| Formula | Case | Theory | Remark | Result |
|---|---|---|---|---|
| hydroxylated (0001) slab of wurtzite ZnO (bridging OH: 5.6 nm⁻²) | surface Zn atom (bonded to 3 O, and to O of the adsorbate; 1.3 Å below the adsorbate-free surface's top heavy atom) beside intact adsorbed MeOH, coverage = 0.92/nm2 | PBEsol ΔSCF on r2SCAN+rVV10 geometries | the slab has an unscreened polarization field; the slab's own field lowers the top's lines by roughly 0.2 eV against the substrate's; its calibration, in a metal, may not carry over; a bond of the surface opens | Zn 2p3/2 binding energy (referenced to the vacuum level of the adsorbate-free surface, calibrated to one measured line) 1024.59 eV |
| pristine surface of amorphous InGaZnO4 | surface Zn atom (bonded to 3 O; 3.0 Å below the surface's top heavy atom) | PBEsol ΔSCF on r2SCAN+rVV10 geometries | its lab check passed, but had no case like this; one small patch, and a learned potential made the glass; its calibration, in a metal, may not carry over | Zn 2p3/2 photoelectron peak position on a vacuum-referenced binding-energy scale calibrated with one experimental line 1027.36 eV |